{"compound": "VFe6Ir", "space_group": "P4/mmm", "method": "r²SCAN", "remark": "doubtful", "DOS near EF (about ±0.4 eV) [states/eV per atom]": 0.461, "spin polarisation of the electronic states near the Fermi level [%]": -8.32, "largest single-site spin moment (m_max) [Bohr magnetons]": 2.854}
{"compound": "Tl3BO3", "space_group": "P63/m", "system": "Zn substituting for B, 1 in 4", "method": "mBEEF", "remark": "doubtful: it includes the strain energy of another functional's geometry", "substitution energy E_sub [eV]": 4.4}
{"compound": "In2Ga2PAs3", "space_group": "C2, monoclinic", "system": "tellurium substituting for arsenic (Te_As) (site 1 of 2), 1 in 12", "method": "HSE06", "remark": "doubtful: the k-mesh, or the interpolation on it, may be too coarse", "calculated largest eigenvalue gap in the neighborhood of the Fermi level [eV]": 0.830}
{"compound": "Cd4ZnTe5", "space_group": "I-4m2, tetragonal", "system": "neutral zinc-on-cadmium antisite (Zn_Cd) (site 1 of 2), 30-atom cell, from the pure elements", "method": "MACE-MPA-0+D3(BJ) (machine-learned potential)", "defect formation enthalpy ΔHf [eV]": 0.0}
{"compound": "pyrite-type GeN2", "space_group": "Pa-3, cubic", "system": "fluorine substituting for nitrogen (F_N), 1 in 16", "method": "r²SCAN", "cell parameter a [angstrom]": 4.708, "mean nearest-neighbor distance dNN of the dopant site [angstrom]": 2.024, "volume change per atom [%]": 1.942}
{"compound": "BaNiGe", "system": "(001) slab, about 8 Å thick (on the ordered crystal's own axes)", "method": "HSE06", "workfunction [eV]": 4.0}
{"compound": "nickel germanide", "space_group": "P4/nmm, tetragonal", "system": "(001) surface, 4.8 Å film", "method": "r²SCAN+rVV10", "surface energy [J m-2]": 1.3}
{"compound": "TaPt2", "space_group": "I4/mmm, tetragonal", "system": "aluminum substituting for platinum (Al_Pt), 1 in 18", "method": "GGA-PBEsol", "remark": "doubtful: the average over energy may be far from the value at the Fermi level itself, and can even change the other way", "DOS near EF (about ±0.4 eV) [states/eV per atom]": 0.391}
{"compound": "cadmium oxide", "system": "(110) slab, about 11 Å thick, with Hg for the outermost Cd", "method": "LDA", "workfunction [eV]": 5.6}
{"compound": "In2GaSb3", "space_group": "P-4m2, tetragonal", "method": "r²SCAN+rVV10", "volume per atom [A^3/atom]": 33}
{"compound": "WCo2Ni", "space_group": "I-4m2", "system": "(100) surface, 5.3 Å film", "method": "SevenNet-0 (machine-learned potential)", "surface energy [J m-2]": 3.1}
{"compound": "GaBN2", "space_group": "P3m1", "system": "(11-20) surface, 5.7 Å film", "method": "mTASK", "calculated Eg [eV]": 3.2}
{"compound": "Zr4RhGa", "space_group": "I422", "system": "(100) surface, 13.3 Å film", "method": "HSE12", "DOS near EF (about ±0.2 eV) [states/eV per atom]": 0.537}
{"compound": "MgScPd4Sn2", "space_group": "R-3m", "method": "GGA-PBEsol", "DOS near EF (about ±0.4 eV) [states/eV per atom]": 0.423}
{"compound": "TaPd8", "space_group": "I4/mmm, tetragonal", "system": "(100) surface, 12.4 Å film", "method": "PET-MAD-S 1.6 (machine-learned potential)", "surface energy [J m-2]": 1.9}
{"compound": "VTeI", "space_group": "P2_1/m, monoclinic", "system": "freestanding sheet, 1 layer", "method": "PBEsol+DMFT", "max. long-lived d moment (PM state) [Bohr magnetons]": 2.248, "highest instantaneous on-site magnetic moment of the d electrons [Bohr magnetons]": 2.664}